Nb2Mo3 in I4/mmm by DFT-r2SCAN → average volume per atom 16.5 Å^3/atom
La8Pt5Au in I-4 by DFT-r2SCAN → 5d orbital population per La atom (occupied states) 2.1, mean energy of the filled lanthanum 5d states measured from the Fermi level -2.43 eV, 4f orbital population per La atom (occupied states) 0.2, mean energy of the filled lanthanum 4f states measured from the Fermi level -2.36 eV, 5d orbital population per Pt atom (occupied states) 8.9, mean energy of the filled platinum 5d states measured from the Fermi level -3.64 eV
ScCuIn2 in I4/mmm by DFT-r2SCAN → Bader partial charge averaged over Sc sites 1.44 e, Bader partial charge averaged over Cu sites -0.67 e, Bader partial charge averaged over In sites -0.39 e
GdAu2 in I4/mmm by DFT-r2SCAN → N(E_F) including spin-orbit coupling 0.39 per eV per atom
Y4AuTe3 in Cmmm by r²SCAN+rVV10 → ε″ (interband, 3 eV) 5.6, ε″ (interband, 5 eV) 9.1
Ba2SrSeO6 in Fm-3m by DFT-r2SCAN → EFG V_zz (Ba) 0.00 ×10²¹ V/m², EFG V_zz (Sr) 0.00 ×10²¹ V/m², EFG V_zz (Se) 0.00 ×10²¹ V/m², EFG V_zz (O) 13.6 ×10²¹ V/m², η_Q(O) 0.00, O NQCC (absolute value) 8.41 MHz
ScZrSb2 in I41/amd by r²SCAN+rVV10 → mean ε2 over 800–2500 nm (interband only, no Drude term) 14
Cs2NaPu3O12 in R-3m by r²SCAN+U → E_form -2.31 eV atom⁻¹
TaNiIrPt in I-4m2 by DFT-r2SCAN → spectral position of the reflectivity minimum 710 nm, reflectance at the dip 47 %
Nb4WMo5 in P4/mmm by DFT-r2SCAN → shear modulus μ 90.6 GPa, Young modulus 241 GPa, lateral contraction ratio ν 0.33, ρ_calc 10.4 g/cc, B 238 GPa, universal elastic anisotropy index 0.59
Mg4IrGe in C2/c by DFT-r2SCAN → reflectivity for light of wavelength 450 nm 51 %, reflectivity for light of wavelength 550 nm 56 %, reflectivity for light of wavelength 633 nm 55 %, reflectivity for light of wavelength 650 nm 55 %
Ba4Ag3Sn in Pmm2 by DFT-r2SCAN → ε″ (interband, 0.5 eV) 45, ε″ (interband, 0.75 eV) 27, ε″ (interband, 1 eV) 21, ε″ (interband, 1.25 eV) 19, ε″ (interband, 1.5 eV) 19, ε″ (interband, 2 eV) 9.7
TlInUCl6 in P-31c by r²SCAN+U → DOS effective mass m_d* of the conduction band 13 m0, electron effective density of states (Nc) at 300 K 1.1e+21 cm^-3, gap to the next-higher conduction band in the same spin channel 0.00 eV, opposite-spin CB edge relative to the overall CB minimum 0.92 eV, effective mass of holes 1.5 m0, hole density-of-states effective mass 0.95 m0
FrZnBi in P-6m2 by r²SCAN+rVV10 → spectral position of the reflectivity minimum 420 nm, reflectance at the dip 37 %
NaGd2CuS4 in Cmcm by DFT-r2SCAN → maximum spin moment within an atomic sphere 6.96 μB, min E(other magnetic orders) − min E(altermagnetic orders) -2.9 meV per magnetic atom
La3Co2Ge2 in Immm by DFT-r2SCAN → orbital-resolved DOS at E_F for La 5d (eV⁻¹ per La atom) 0.66, orbital-resolved DOS at E_F for La 4f (eV⁻¹ per La atom) 0.070, orbital-resolved DOS at E_F for Co 3d (eV⁻¹ per Co atom) 0.62, orbital-resolved DOS at E_F for Ge 4s (eV⁻¹ per Ge atom) 0.011, orbital-resolved DOS at E_F for Ge 4p (eV⁻¹ per Ge atom) 0.36